Calculated properties

With r2SCAN+rVV10, we obtain for C10H24Cl4CuN4S2 (P-1, no. 2) a C45 of -0.4 GPa, a C46 of 3.2 GPa and a C56 of 2.1 GPa.

With r2SCAN+rVV10, we obtain for CaSb2SrZn (Cmc21, no. 36) a C44 of 18.5 GPa, a C55 of 32.9 GPa and a C66 of 42.7 GPa.

Calculations on Al2AuLa8 (C2/m, no. 12) with r²SCAN yield a C44 of 24.0 GPa, a C55 of 7.8 GPa, a C66 of 19.6 GPa, a C15 of -1.7 GPa, a C25 of -0.9 GPa and a C35 of -3.0 GPa.

Calculations on ZnWN2 (P63mc) with r²SCAN yield a C11 of 497 GPa, a C12 of 151 GPa, a C13 of 115 GPa, a C33 of 682 GPa and a C44 of 73.1 GPa.

Calculations on Ba3Mg4Y (P4/mmm, no. 123) with r²SCAN yield a C11 of 29.3 GPa, a C12 of 16.6 GPa, a C13 of 16.4 GPa, a C33 of 31.5 GPa, a C44 of 20.6 GPa and a C66 of 25.6 GPa.

Calculations on LaMn4Si4Y3 (P4mm, no. 99) with r²SCAN yield a C11 of 159 GPa, a C12 of 34.7 GPa, a C13 of 50.2 GPa, a C33 of 124 GPa, a C44 of 61.2 GPa and a C66 of 73.6 GPa.

Calculations on La8CoRh2 (C2/m) with r²SCAN yield a C44 of 13.2 GPa, a C55 of 15.4 GPa, a C66 of 10.6 GPa, a C15 of -6.8 GPa, a C25 of -4.8 GPa and a C35 of 0.4 GPa.

Calculations on VCo4Ge2 (R-3m) with r²SCAN yield a C11 of 293 GPa, a C12 of 114 GPa, a C13 of 102 GPa, a C33 of 275 GPa, a C44 of 52.3 GPa and a C14 of -12.7 GPa.

With r2SCAN+rVV10, we obtain for Ba2Bi4Sn3 (P-1, no. 2) a C44 of 12.7 GPa, a C55 of 1.8 GPa, a C66 of 34.3 GPa, a C14 of 1.1 GPa, a C15 of 0.1 GPa and a C16 of -0.3 GPa.

With r²SCAN, we obtain for BiIn2Pt3 (Cmcm, no. 63) a C44 of 58.7 GPa, a C55 of 55.1 GPa and a C66 of 16.5 GPa.

Calculations on C8H12HgN2S2 (C2/c, no. 15) with r2SCAN+rVV10 yield a C46 of 4.2 GPa.

Calculations on O12Ti3Y4 (P-1, no. 2) with r²SCAN yield a C11 of 224 GPa, a C12 of 112 GPa, a C13 of 97.1 GPa, a C22 of 239 GPa, a C23 of 101 GPa and a C33 of 200 GPa.